DFT results

| Formula | System | Method | Remark | Result |
|---|---|---|---|---|
| gaseous MoI5⁺ | triplet, rearranged, cation of: molybdenum pentaiodide | ωB97X-D3(BJ) | a ground state's spin is unsure | minimum internuclear distance r_min(Mo–I) 2.459 Å |
| gaseous MoI5 | name: molybdenum pentaiodide | ωB97X-D3(BJ) | - | distance from the Mo centre to the nearest ligand I atom 2.487 Å; longest centre–ligand distance r_max(Mo–I) 2.591 Å; narrowest I–Mo–I angle 85 degrees; max. bond angle I-Mo-I 146 degrees |